Calculated properties

* hydroxylated α-Al2O3(1-102), with 4.1 terminal OH and 4.1 bridging OH per nm², C atom (bonded to O and 2 C; one of 2 alike) of intact adsorbed acetylacetone (enol), coverage 0.82 per nm²: r2SCAN+rVV10 (remark: at best metastable, as a reacted form is lower) C–O bond length 1.26 Å, min. C-C bond distance 1.41 Å, largest bonded C–C distance 1.49 Å, height h above the top non-H atom of the adsorbate-free slab 1.2 Å